Calculated properties

With PBEsol+U, we obtain for ordered K0.5Rb0.5MnF3 (space group Fm-3m, cubic) (remark: not the ground state; doubtful: it includes the strain energy of another functional's geometry) an E_mix (ref. RbMnF3 and KMnF3, both Pm-3m) of 0.681 meV/atom.